{"compound": "orthorhombic N₄Sc₃Zr", "space_group": "#65", "method": "r²SCAN", "magnetic moment per atom [μB per atom]": 0.00}
{"compound": "orthorhombic GeSe", "space_group": "#36", "method": "r²SCAN", "r2SCAN electronic dielectric constant": 23.83}
{"compound": "wurtzite GeSi", "space_group": "#186", "method": "DD-RSH-CAM with spin-orbit coupling", "calculated bandgap difference (lowest direct − fundamental, DD-RSH-CAM) [eV]": 0.18}
{"compound": "monoclinic SSe₈(510)", "space_group": "#5", "method": "r²SCAN+rVV10", "surface energy [J/m²]": 0.20}